With r²SCAN on HSE06 geometries, we obtain for a missing oxygen atom paired with a chlorine dopant on an oxygen site in baddeleyite (ZrO<sub>2</sub>) (charge -2, spin 1/2, on the O site with 4 Zr at a mean 2.21 Å and the O site with 3 Zr at a mean 2.09 Å, about C1 symmetry, nucleus: Zr with 6 O at 2.06 to 2.26 Å, 3.47 Å from the atom with the most spin) (remark: not checked against measurements) a ⁹¹Zr nuclear quadrupole coupling constant (NQCC) of -39.6 MHz.

Calculations on a vacancy of Hf next to a vacancy of O in HfZrO4 (space group Pc) (polar orthorhombic phase, Hf and Zr in alternate (001) planes, charge -3, spin 1/2, on the O site with 2 Hf and 1 Zr at a mean 2.11 Å, about C1 symmetry, nucleus: Zr with 6 O at 2.02 to 2.28 Å, with the most spin) with r²SCAN on HSE06 geometries (remark: not checked against measurements) yield a ⁹¹Zr nuclear quadrupole coupling constant (NQCC) of -59.4 MHz.